First-principles data

BGePSi (Cc) by HSE12 => calculated band gap 1.24 eV